1. Ca4NSbTe [Cmcm]: PBEsol (remark: doubtful) static permittivity 19.4
2. CsH2N [Cm]: r2SCAN static permittivity 16.1
3. Mg4TeS2Se [Pmm2]: r2SCAN static permittivity 6.8
4. MgCdZnTe3 [Cm]: PBEsol static permittivity 10.2
5. TaLaCa2O6 [R-3], at 5 GPa: r2SCAN static permittivity 28.7 [experimental value: Ca(La0.5Ta0.5)O3 (alloy, perovskite, P21/c) at ambient pressure: static permittivity 23 (ceramic, microwave frequency)]
6. Zn4HgTe4S [I-4]: r2SCAN static permittivity 12.3
7. BiLuLi2Te4 [P2/m]: r2SCAN static permittivity 50.6
8. BaMgOS [P63mc]: PBEsol static permittivity 9.7
9. Sc2ZnGeO6 [R3]: r2SCAN static permittivity 18.1
10. NaKInGaF6 [F-43m]: LDA static permittivity 31.5
11. scandium orthoniobate [C2/c]: PBEsol static permittivity 31.1
12. Sr4SSe3 [R-3m]: r2SCAN static permittivity 10.5
13. AgCsSiC [Ama2]: r2SCAN+D3(BJ) (remark: doubtful: it relaxed to a cell whose proportions differ from the given one's by over 8%) static permittivity 7.7
14. Li2GeMoN4 [I-4]: PBEsol static permittivity 13.2
15. K3CsFr2Cl6 [C2/m], lattice parameters set to Fr2CsK3Br6 values: PBEsol static permittivity 9.8
16. SnIn2Te5 [P1]: PBEsol (remark: doubtful) static permittivity 26.8